DFT results

Crystal & Space group & Case & Functional & Remark & Result \\
\hline
CH$_3$Cl* on Al-terminated Al$_3$Ta(110) & - & - & rev-vdW-DF2 & - & zero-point energy change on adsorption (ΔZPE) 0.02 eV; q$_{ads}$ (Bader) -0.06 e; ΔΦ (after minus before adsorption) at one adsorbate per 1.4 nm² -0.41 eV; upper end of the adsorbate's harmonic vibrational spectrum 3091 cm⁻¹ \\
gas-phase reaction ZnCl(NEt2) → Zn(NEt2) + Cl & - & - & PBE0-D3(BJ) & - & d(Zn-Cl) to the leaving ligand in the reactant 2.078 Å; total Wiberg-Mayer bond index to the leaving ligand 0.48; relaxed bond force constant k$_{relaxed}$ for the bond that dissociates 257 N/m; QTAIM charge of the leaving ligand in the reactant -0.59 e; electronic dissociation energy with fragments kept at their geometries in the reactant 459 kJ/mol \\
low-density amorphous structure of InGaZnO$_4$ at 4.75 grams per cubic centimetre & - & O atom (bonded to 1 In and 2 Ga; 2.57 Å from the defect) at an O vacancy (charge +2; the missing O was bonded to 3 In; nearest metals In at 2.3 Å, In at 2.5 Å, In at 2.7 Å, Ga at 3.2 Å and Ga at 3.6 Å) & LAK on r2SCAN geometries & such values missed their lab check; a learned potential made the glass & ¹⁷O NMR quadrupolar coupling parameter C_Q 5.17 MHz \\
elementary step AlHI$_2$* → AlHI* + I* on the Al-terminated (110) surface of γ-TiAl & - & - & r2SCAN+rVV10//rev-vdW-DF2 & the same calculation in rev-vdW-DF2 missed its lab check; the slab's lower magnetic state isn't used & activation energy from the adsorbed reactant 0.26 eV; energy of the activated complex relative to the reactant in the gas phase -2.23 eV \\
gaseous ZrCl4⁺ & - & doublet, cation of: zirconium tetrachloride & ωB97X-D3(BJ) & - & zero-point vibrational energy (ZPVE) 0.133 eV; lowest harmonic vibrational frequency 57 cm⁻¹; largest harmonic wavenumber 495 cm⁻¹ \\
dehydrated a-SiO$_2$ (strained, exposed Si sites, 1.4 free OH nm⁻²) & - & Cl atom (bonded to Al; one of 3 alike) of intact adsorbed AlCl3, adsorption density 0.69 nm⁻² & r2SCAN on r2SCAN+rVV10 geometries & one small patch, and a learned potential made the glass; the surface is metastable, as it has a lower form; at best metastable, as a reacted form is lower & Q$_{Bader}$ of Cl (ground state) -0.80 e; net Bader charge of the core-ionized chlorine atom, core-hole charge included 0.02 e; Bader electrons gained by the adsorbate upon core-hole creation (overestimates the charge transfer) 0.07; spread of the Cl 2p3/2 initial-state shifts across like atoms (highest minus lowest) 0.23 eV \\
cubic Y$_2$O$_3$ & No. 206 & hydrogen interstitial, charge +1, atom: Y with 6 O at 2.17 to 2.68 Å, 3.7 Å from the defect & r2SCAN & - & QTAIM atomic charge of Y in the ground state 2.20 e; Δq$_{Bader}$(Y) relative to the pristine bulk 0.00 e \\
cyclo[CH(SiCl)CHCHCHCH](a) → cyclo[CH(Si)CHCHCHCH](a) + Cl(a) step on a TaSi$_2$(10$\bar{1}$2) slab with Si termination & - & - & rev-vdW-DF2 & this method missed its lab check & activation energy from the adsorbed reactant 0.40 eV \\
gaseous AlCpCl2 & - & partial pressure 10 Pa in 100 Pa of N$_2$ & unimolecular rate theory on r2SCAN-D4//PBE0-D3(BJ) & the same calculation in ωB97M-V missed its lab check on main-group rates & lg(k$_{upper}$ / s⁻¹) at 100 °C, one-step unimolecular decomposition, sum over channels -25.4; lg(k$_{upper}$ / s⁻¹) at 200 °C, one-step unimolecular decomposition, sum over channels -16.0; lg(k$_{upper}$ / s⁻¹) at 300 °C, one-step unimolecular decomposition, sum over channels -9.9; lg(k$_{upper}$ / s⁻¹) at 400 °C, one-step unimolecular decomposition, sum over channels -5.6; lower bound on the temperature at which the total one-step unimolecular decomposition rate reaches 0.01 s⁻¹ 515 °C \\
ZrO$_2$ with the monoclinic P21/c structure and dual cation substitution by In (3.12%) and Nb (3.12%) & - & zero external stress, random alloy modelled by one Zr$_{30}$InNbO$_{64}$ SQS & PBEsol & - & mean static dielectric constant at fixed strain 21.0; smallest principal component of the clamped static dielectric tensor 17.1; median principal value of the static relative permittivity tensor, constant strain 21.9; maximum principal value of the clamped static dielectric tensor (constant strain) 24.0 \\
gas-phase abstraction Pt(MeCp)(CH3)3 + NH2 → Pt(cyclo[C(CH2)CHCHCHCH])(CH3)3 + NH3 & - & - & transition-state theory with Eckart tunneling on r2SCAN-D4//ωB97X-D3(BJ) & not checked against measurements & log10 k at 100 °C (high-pressure limit, k in cm³ molecule⁻¹ s⁻¹) -13.7; log10 k at 200 °C (high-pressure limit, k in cm³ molecule⁻¹ s⁻¹) -13.7; log10 k at 300 °C (high-pressure limit, k in cm³ molecule⁻¹ s⁻¹) -13.6; log10 k at 400 °C (high-pressure limit, k in cm³ molecule⁻¹ s⁻¹) -13.6 \\
non-crystalline In–Ga–Zn oxide with [In]:[Ga]:[Zn] = 2:2:1 & - & O atom (bonded to 1 In and 2 Ga at 1.79 to 2.20 Å), melt-quench model no. 1, without defects & HSE06 on r2SCAN geometries & such values missed their lab check; a learned potential made the glass & ¹⁷O NMR quadrupolar coupling parameter C_Q 5.21 MHz \\
non-crystalline In–Ga–Zn oxide with [In]:[Ga]:[Zn] = 4:2:3 & - & O atom (bonded to 3 Ga and 1 Zn at 1.86 to 2.31 Å), melt-quench model no. 6, without defects & r2SCAN with semicore states & such values missed their lab check; a learned potential made the glass & ¹⁷O NMR quadrupolar coupling parameter C_Q 2.73 MHz \\
glassy Ga$_2$O$_3$ & - & O atom (bonded to 3 Ga; 2.81 Å from the defect) at interstitial H (charge -1; as a hydroxyl; nearest metals Ga at 2.2 Å, Ga at 2.7 Å, Ga at 3.0 Å, Ga at 3.2 Å and Ga at 3.3 Å) & r2SCAN & not checked against measurements; a learned potential made the glass; metals trap two of the electrons, and in HSE06 such forms are almost never as stable as charge +1; includes a lasting rearrangement of the glass; without the cell's charged background, about 0.2 eV higher per unit of positive charge; with the core hole its sign may differ & O 1s binding energy shift in the initial-state approximation, relative to the O mean in the pristine film -0.08 eV; initial-state O 1s core-level binding energy shift relative to the same atom in the defect-free structure 0.33 eV \\
the gas-phase reaction MnCl(CO)5 → Mn(CO)5 + Cl & - & - & a collision-limit estimate on ωB97M(2)//PBE0-D3(BJ) & not checked against measurements & common logarithm of an upper bound on the high-pressure-limit rate constant in s⁻¹ at 200 °C -16.4; common logarithm of an upper bound on the high-pressure-limit rate constant in s⁻¹ at 300 °C -10.5; common logarithm of an upper bound on the high-pressure-limit rate constant in s⁻¹ at 400 °C -6.4 \\
NbN & P-6m2 & Cu migration by the vacancy mechanism, on N's site, paired with a vacancy of N & r2SCAN & this method missed its lab check & Q at fixed vacancy concentration 2.23 eV \\
complex between the products Ir(HCOO)F$_5$ and HF of the gas-phase IrF$_6$ + HCOOH protolysis & - & quartet PES & PBE0-D3(BJ)//ωB97X-D3(BJ) & not checked against measurements; strong spin-orbit coupling is left out & 298 K enthalpy referenced to the isolated reactants 24.3 kJ/mol \\
Mg–Pd pair (neutral atoms, isolated) & - & lowest-lying state found, unrestricted orbitals & scalar-relativistic r2SCAN & spin-contaminated, so the true ground state's may differ & number of excess majority-spin electrons at a distance of 1.1 Å 0.00; number of excess majority-spin electrons at a distance of 1.2 Å 0.00 \\
a free-standing (110) film of 8 cation layers cut from monoclinic (P21/c) HfO2 & - & with 3 NH3 taken up on each face per 38 Å² cell & PBEsol on r2SCAN+rVV10 geometries & not checked against measurements & surface energy σ (mean of both faces, relative to the crystal and free NH3 at 0 K) 0.21 J/m^2; relative energy (references: bulk monoclinic P21/c and free NH$_3$, 0 K) 62.4 meV per cation; reaction energy per NH$_3$ taken up by the bare film (negative if exothermic) -1.039 eV \\
amorphous TiO$_2$ with 4.1×10¹⁴ OH/cm² & - & reaction O-H* + Ru(PhEt)(Et-chd) → O-Ru(Et-chd)(PhEt·H)* (Ru(PhEt)(Et-chd) = (1-ethyl-1,4-cyclohexadiene)(ethylbenzene)ruthenium), cell footprint 1.46 nm², gas pressure set to 10 Pa & transition-state theory on r2SCAN+rVV10 & this method missed its lab check on sticking probabilities; a higher saddle may lie on the way; a lower path may exist; crowded by its periodic images; one patch of a glass that a learned potential made; the saddle covers only part of the step; with estimated vibrations & log10 of the pre-exponential factor for the reaction from the adsorbed state in s⁻¹ at 250 °C 11.9; log10[k(250 °C)/s⁻¹] for the adsorbed precursor state reacting -0.7 \\
bare Pnma-NiSi(010) (b < a, c) & - & reaction Ru(tmm)(CO)3 → Ru(tmm)(CO)2* + CO* (Ru(tmm)(CO)3 = tricarbonyl(trimethylenemethane)ruthenium) at a full inhibitor layer of aniline (bound by aniline → C6H6N* + H*; 2.7 per nm²), less one molecule per cell,, cell footprint 1.13 nm², gas pressure set to 10 Pa & transition-state theory on r2SCAN+rVV10 & not checked against measurements; from a constrained structure, not a true saddle; other bonds change too; the product can fall back, so it assumes a further step that takes 1 s; the slab has a lower form; the top may be a constrained point on the way into the layer; with estimated vibrations & lg(r$_{net}$ / s⁻¹) per site, competing pathways excluded, T = 150 °C -2.6; lg(r$_{net}$ / s⁻¹) per site, competing pathways excluded, T = 250 °C -2.5; lg(r$_{net}$ / s⁻¹) per site, competing pathways excluded, T = 350 °C -3.3 \\
sinoite (Si$_2$N$_2$O) & - & zinc atom occupying a silicon lattice site, M$_{tot}$ = 1 μ_B at q = -1, M$_{tot}$ = 0 μ_B at q = -2 & HISS + one-dimensional multiphonon theory with HSE06 coupling & from an extrapolated curve; other routes probably dominate; such values missed their lab check badly, and real capture can be far faster & σ$_p$ (direct multiphonon, 300 K, q = -2) 6.1e-16 cm² \\
one titanium atom on an unsupported, defect-free monolayer of 1H-WS$_2$ & - & - & rev-vdW-DF2 on r2SCAN+rVV10 geometries & the same calculation in r2SCAN+rVV10 missed its lab check & energy at the top of the pass-through barrier, relative to the atom far from the sheet 0.66 eV \\
beta-Si$_3$N$_4$ & - & zirconium atom occupying a silicon lattice site, charge state 0 & r2SCAN & - & Q_N (Bader, single atom at r = 3.4 Å from the defect centre) -2.31 e; Q_Si (Bader, single atom at r = 3.7 Å from the defect centre) 3.08 e \\